Calculated properties

According to r²SCAN, Ra₂Ag₅AmS₆ (C2/m) has a per-atom electron population of the occupied Ag(4d) states of 9.8, a mean energy of the filled silver 4d states measured from the Fermi level of -3.82 eV, a per-atom electron population of the occupied Am(6d) states of 2.1, a per-atom electron population of the occupied Am(5f) states of 6.4, a mean energy of the filled americium 5f states measured from the Fermi level of -1.07 eV and a per-atom electron population of the occupied S(3p) states of 5.0. According to r²SCAN, SrLa3In2 (Pmm2) has a per-atom electron population of the occupied La(5d) states of 2.2, a mean energy of the filled lanthanum 5d states measured from the Fermi level of -1.19 eV, a per-atom electron population of the occupied La(4f) states of 0.1, a mean energy of the filled lanthanum 4f states measured from the Fermi level of -0.72 eV, a per-atom electron population of the occupied In(5s) states of 1.3 and a mean energy of the filled indium 5s states measured from the Fermi level of -5.09 eV. According to r2SCAN+U, barbosalite (Fe₃(PO₄)₂(OH)₂) has a per-atom electron population of the occupied Fe(3d) states of 5.8, a normalized first moment of the occupied Fe 3d projected density of states about the VBM of -5.80 eV, a per-atom electron population of the occupied H(1s) states of 0.3, a normalized first moment of the occupied H 1s projected density of states about the VBM of -7.32 eV, a per-atom electron population of the occupied P(3p) states of 1.0 and a normalized first moment of the occupied P 3p projected density of states about the VBM of -6.54 eV. At the r2SCAN+U+rVV10 level, VBr₂ (R3̄m) shows a per-atom electron population of the occupied V(3d) states of 3.7, a normalized first moment of the occupied V 3d projected density of states about the VBM of -0.92 eV, a per-atom electron population of the occupied Br(4p) states of 5.4 and a normalized first moment of the occupied Br 4p projected density of states about the VBM of -3.33 eV. At the r²SCAN level, AgAu₆Zn₅ (Cmmm) shows a per-atom electron population of the occupied Ag(4d) states of 9.9, a mean energy of the filled silver 4d states measured from the Fermi level of -4.89 eV, a per-atom electron population of the occupied Au(5d) states of 9.8, a mean energy of the filled gold 5d states measured from the Fermi level of -4.97 eV, a per-atom electron population of the occupied Zn(3d) states of 10 and a mean energy of the filled zinc 3d states measured from the Fermi level of -7.83 eV. At the r2SCAN+rVV10 level, AuGeF6 (P-1) shows a per-atom electron population of the occupied F(2p) states of 5.6 and a normalized first moment of the occupied F 2p projected density of states about the VBM of -3.73 eV. At the r²SCAN level, La₂Rh₅InB₂ (P4/mbm) shows a per-atom electron population of the occupied La(5d) states of 2.2, a mean energy of the filled lanthanum 5d states measured from the Fermi level of -3.34 eV, a per-atom electron population of the occupied La(4f) states of 0.3, a mean energy of the filled lanthanum 4f states measured from the Fermi level of -2.40 eV, a per-atom electron population of the occupied Rh(4d) states of 8.2 and a mean energy of the filled rhodium 4d states measured from the Fermi level of -2.78 eV. According to r²SCAN, Ca₅Au₂Ga (I4/mcm) has a per-atom electron population of the occupied Au(5d) states of 9.8, a mean energy of the filled gold 5d states measured from the Fermi level of -4.98 eV, a per-atom electron population of the occupied Ga(4s) states of 1.7, a mean energy of the filled gallium 4s states measured from the Fermi level of -5.77 eV, a per-atom electron population of the occupied Ga(4p) states of 3.6 and a mean energy of the filled gallium 4p states measured from the Fermi level of -1.16 eV. At the r2SCAN+U level, YPu₃O₈ (R3̄m) shows a per-atom electron population of the occupied Y(4d) states of 1.1, a mean energy of the filled yttrium 4d states measured from the Fermi level of -3.23 eV, a per-atom electron population of the occupied Pu(6d) states of 1.3, a mean energy of the filled plutonium 6d states measured from the Fermi level of -4.17 eV, a per-atom electron population of the occupied Pu(5f) states of 4.7 and a mean energy of the filled plutonium 5f states measured from the Fermi level of -1.89 eV. According to r2SCAN+U+rVV10, Tl3NiCl6 (P21/c) has a per-atom electron population of the occupied Tl(6s) states of 1.8, a mean energy of the filled thallium 6s states measured from the Fermi level of -3.78 eV, a per-atom electron population of the occupied Tl(6p) states of 0.8, a per-atom electron population of the occupied Ni(3d) states of 8.3, a mean energy of the filled nickel 3d states measured from the Fermi level of -3.80 eV and a per-atom electron population of the occupied Cl(3p) states of 5.5. At the r²SCAN level, full-Heusler Cu₂MnSn shows a per-atom electron population of the occupied Sn(5p) states of 3.6 and a mean energy of the filled tin 5p states measured from the Fermi level of -4.27 eV. At the r2SCAN+rVV10 level, RbNaLiBi (R3m) shows a per-atom electron population of the occupied Rb(4p) states of 6.0, a normalized first moment of the occupied Rb 4p projected density of states about the VBM of -12.28 eV, a per-atom electron population of the occupied Bi(6s) states of 1.8, a normalized first moment of the occupied Bi 6s projected density of states about the VBM of -9.59 eV, a per-atom electron population of the occupied Bi(6p) states of 4.7 and a normalized first moment of the occupied Bi 6p projected density of states about the VBM of -0.98 eV. At the r2SCAN+rVV10 level, OsOF₃ (Cmcm) shows a per-atom electron population of the occupied Os(5d) states of 5.2, a normalized first moment of the occupied Os 5d projected density of states about the VBM of -4.76 eV, a per-atom electron population of the occupied O(2p) states of 4.6, a normalized first moment of the occupied O 2p projected density of states about the VBM of -5.76 eV, a per-atom electron population of the occupied F(2p) states of 5.5 and a normalized first moment of the occupied F 2p projected density of states about the VBM of -4.70 eV. At the r2SCAN+U level, NaAgCu2F8 (I-4) shows a per-atom electron population of the occupied Ag(4d) states of 9.3, a normalized first moment of the occupied Ag 4d projected density of states about the VBM of -2.08 eV, a per-atom electron population of the occupied Cu(3d) states of 9.0, a normalized first moment of the occupied Cu 3d projected density of states about the VBM of -3.67 eV, a per-atom electron population of the occupied F(2p) states of 5.6 and a normalized first moment of the occupied F 2p projected density of states about the VBM of -2.89 eV. According to r²SCAN, VRu₂Zn (Fm3̄m) has a per-atom electron population of the occupied V(3d) states of 3.8, a mean energy of the filled vanadium 3d states measured from the Fermi level of -2.21 eV, a per-atom electron population of the occupied Ru(4d) states of 7.5, a mean energy of the filled ruthenium 4d states measured from the Fermi level of -2.34 eV, a per-atom electron population of the occupied Zn(3d) states of 9.9 and a mean energy of the filled zinc 3d states measured from the Fermi level of -6.87 eV. At the r²SCAN level, BaPtCuZn (R3m) shows a per-atom electron population of the occupied Ba(5p) states of 6.0, a mean energy of the filled barium 5p states measured from the Fermi level of -13.92 eV, a per-atom electron population of the occupied Pt(5d) states of 9.4, a mean energy of the filled platinum 5d states measured from the Fermi level of -3.11 eV, a per-atom electron population of the occupied Cu(3d) states of 9.8 and a mean energy of the filled copper 3d states measured from the Fermi level of -2.89 eV.